First-principles data

| crystal | case | method | remark | result |
|---|---|---|---|---|
| α-cristobalite SiO2(101) with a single-silanol density of 4.9 nm⁻² | band of the rock of CH3 bonded to N (the highest in wavenumber of 3 such; 3 modes per cell) at the reacting site before the step O-Mo(NMe2)3* → O-MoH(NMe2)2* + MeN=CH2 (earlier: Mo(NMe2)4 binds at O-H and loses NMe2 as HNMe2), cell covering 1.6 square nanometres | r2SCAN+rVV10 | - | share of the named motion in the band 68 % |
| lone Ta adatom at a step of Ni(100) whose edge runs along a close-packed row | - | RPBE | the same calculation in r2SCAN+rVV10 missed its lab check on metal adatoms; the adatom is metastable, as it's lower once it enters or rearranges the surface | adsorption energy at the step's foot, from the free atom (negative if bound) -7.183 eV |